Simulation summary

r2SCAN + T-matrix and Boltzmann transport gives yttrium incorporated on the indium sublattice in rhombohedral indium gallium zinc oxide (space group R3m) (chemically ordered cell with 1 × 10²⁰ neutral defects per cm³, at 300 K within the relaxation time approximation) (remark: this method missed its lab check; the real, disordered material conducts heat much less well) a phonon MFP Λ at κ_cum/κ_L = 50% of 150 nm.